At the r²SCAN level, tetragonal FeNi (space group I41/amd) shows a mean imaginary part of the interband dielectric function from 800 to 2500 nm of 26. According to r²SCAN, Ca3AgO (space group Pm-3m) has a formation energy per atom of -1.35 eV/atom.